Within r2SCAN + SOC, NbRhSi [Pnma] (relaxed using the r2SCAN functional, b the shortest axis and c the longest) is found to have a ballistic conductance per unit area across the (111) plane of 0.153 ×10¹⁵ S/m².
Au<sub>2</sub>InLu<sub>2</sub> [P4/mbm] (r2SCAN-optimized geometry) was studied in GGA-PBEsol, where its ballistic conductance per unit area across the (001) plane equals 0.640 ×10¹⁵ S/m², its ballistic conductance per unit area across the (100) plane equals 0.329 ×10¹⁵ S/m², its ballistic conductance per unit area across the (110) plane equals 0.315 ×10¹⁵ S/m², its ballistic conductance per unit area across the (101) plane equals 0.619 ×10¹⁵ S/m² and its ballistic conductance per unit area across the (111) plane equals 0.599 ×10¹⁵ S/m².
Within GGA-PBEsol, beta-WB [Cmcm] (remark: not checked against measurements) is found to have a ballistic conductance per unit area across the (001) plane of 1.25 ×10¹⁵ S/m², a ballistic conductance per unit area across the (100) plane of 0.971 ×10¹⁵ S/m², a ballistic conductance per unit area across the (010) plane of 1.02 ×10¹⁵ S/m², a ballistic conductance per unit area across the (110) plane of 0.988 ×10¹⁵ S/m², a ballistic conductance per unit area across the (101) plane of 1.09 ×10¹⁵ S/m² and a ballistic conductance per unit area across the (011) plane of 1.21 ×10¹⁵ S/m².
CsCl-type MgRh was studied in RPBE (remark: not checked against measurements), where its ballistic conductance per unit area across the (001) plane equals 0.917 ×10¹⁵ S/m², its ballistic conductance per unit area across the (110) plane equals 0.925 ×10¹⁵ S/m², its ballistic conductance per unit area across the (111) plane equals 0.956 ×10¹⁵ S/m² and its ⟨G/A⟩ in the ballistic limit, averaged over all plane normals equals 0.929 ×10¹⁵ S/m².
Within LAK, YTe3 [Cmcm] (r2SCAN structure, axes a < c < b) (remark: without dispersion, so weakly bound layers or chains may lie too far apart) is found to have a ballistic conductance per unit area across the (001) plane of 0.483 ×10¹⁵ S/m², a ballistic conductance per unit area across the (100) plane of 0.483 ×10¹⁵ S/m², a ballistic conductance per unit area across the (010) plane of 0.0220 ×10¹⁵ S/m², a ballistic conductance per unit area across the (110) plane of 0.476 ×10¹⁵ S/m², a ballistic conductance per unit area across the (101) plane of 0.403 ×10¹⁵ S/m² and a ballistic conductance per unit area across the (011) plane of 0.477 ×10¹⁵ S/m².
Within GGA-PBEsol, AlLu [Pbcm] (r²SCAN meta-GGA geometry, axes labelled b, a, c from longest to shortest) is found to have a ballistic conductance per unit area across the (001) plane of 0.460 ×10¹⁵ S/m², a ballistic conductance per unit area across the (100) plane of 0.288 ×10¹⁵ S/m², a ballistic conductance per unit area across the (010) plane of 0.303 ×10¹⁵ S/m², a ballistic conductance per unit area across the (110) plane of 0.304 ×10¹⁵ S/m², a ballistic conductance per unit area across the (101) plane of 0.392 ×10¹⁵ S/m² and a ballistic conductance per unit area across the (011) plane of 0.429 ×10¹⁵ S/m².
filled Re3B-type NPV<sub>3</sub> was studied in LAK (remark: not checked against measurements), where its ballistic conductance per unit area across the (001) plane equals 0.664 ×10¹⁵ S/m², its ballistic conductance per unit area across the (100) plane equals 0.703 ×10¹⁵ S/m², its ballistic conductance per unit area across the (010) plane equals 0.491 ×10¹⁵ S/m², its ballistic conductance per unit area across the (110) plane equals 0.680 ×10¹⁵ S/m², its ballistic conductance per unit area across the (101) plane equals 0.702 ×10¹⁵ S/m² and its ballistic conductance per unit area across the (011) plane equals 0.610 ×10¹⁵ S/m².
Within GGA-PBEsol, Nb4NiSi [P4/mcc] (r2SCAN structure) is found to have a ballistic conductance per unit area across the (001) plane of 0.633 ×10¹⁵ S/m², a ballistic conductance per unit area across the (100) plane of 0.397 ×10¹⁵ S/m², a ballistic conductance per unit area across the (110) plane of 0.407 ×10¹⁵ S/m², a ballistic conductance per unit area across the (101) plane of 0.563 ×10¹⁵ S/m² and a ballistic conductance per unit area across the (111) plane of 0.528 ×10¹⁵ S/m².
Within LAK, cobalt diarsenide (CoAs<sub>2</sub>) [Pnnm] (r²SCAN meta-GGA geometry, axes labelled b, a, c from longest to shortest) is found to have a ballistic conductance per unit area across the (111) plane of 0.412 ×10¹⁵ S/m².
Within r2SCAN (VASP), body-centered tetragonal indium (remark: not checked against measurements) is found to have a ballistic conductance per unit area across the (001) plane of 1.07 ×10¹⁵ S/m², a ballistic conductance per unit area across the (100) plane of 0.956 ×10¹⁵ S/m², a ballistic conductance per unit area across the (110) plane of 1.02 ×10¹⁵ S/m², a ballistic conductance per unit area across the (101) plane of 1.01 ×10¹⁵ S/m², a ballistic conductance per unit area across the (111) plane of 1.01 ×10¹⁵ S/m² and a ⟨G/A⟩ in the ballistic limit, averaged over all plane normals of 1.01 ×10¹⁵ S/m².
Within r2SCAN + SOC, Nb<sub>6</sub>Zn<sub>7</sub> [R-3m] (r2SCAN-optimized geometry) is found to have a ballistic conductance per unit area across the (0001) plane of 0.261 ×10¹⁵ S/m², a ballistic conductance per unit area across the (10-10) plane of 0.209 ×10¹⁵ S/m², a ballistic conductance per unit area across the (11-20) plane of 0.207 ×10¹⁵ S/m² and a ballistic conductance per unit area across the (10-11) plane of 0.214 ×10¹⁵ S/m².
β-Mn-type Al<sub>2</sub>CMo<sub>3</sub> (r2SCAN-optimized geometry) was studied in LAK, where its ballistic conductance per unit area across the (001) plane equals 0.320 ×10¹⁵ S/m², its ballistic conductance per unit area across the (110) plane equals 0.306 ×10¹⁵ S/m² and its ballistic conductance per unit area across the (111) plane equals 0.311 ×10¹⁵ S/m².